DFT results

formula  system  functional  remark  apparent activation energy relative to the gas-phase reactant [eV]
breakup of surface-bound Ir(CH2CHCH2)(CO)3 into adsorbed Ir(CH2CHCH2)(CO)2 and CO fragments on the (111) face of iridium already carrying 3.1 CH2CHCH2 per square nanometer  surface cell area 1.61 nm²  optB88-vdW//rev-vdW-DF2  the same calculation in rev-vdW-DF2 missed its lab check on clean surfaces' barriers  -2.68